First-principles data

magnesium cadmium mercury sulfide MgCd2Hg2S5 [Imm2], neutral Hg vacancy defect (Vac_Hg) (site 2 of 2), 30-atom host supercell, chemical potentials taken from the elemental phases
functional: MACE-MPA-0 (machine-learned potential)
formation energy: 1.96 eV